Formula & Symmetry & Functional & Result \\
\hline
Li$_{14}$Pt$_5$B$_{10}$C$_{10}$ & R$\bar{3}$m, no. 166 & r²SCAN+D4 & mass density 6.10 g/cc; E$_{hull}$ (compound itself excluded from the hull) 41 meV/atom; N(E$_F$) 0.13 per eV per atom \\
BiFeCl$_4$ & C2/m, no. 12 & r2SCAN & maximum on-site magnetic moment 3.51 Bohr magnetons; magnetization 0.00 T; energetic preference for ferromagnetism over the lowest-lying alternative ordering -2 meV per magnetic atom \\